Q: What does HSE06 give for N-site O paired with Al-site Hf in wurtzite AlN (space group P6_3mc, #186) (charge +1, spin 1/2, about C1 symmetry, nucleus: N with 4 Al at 1.88 to 1.89 Å, 3.55 Å from the atom with the most spin)?
A: The net p spin on the atom (in its PAW sphere) is 0.030 electrons.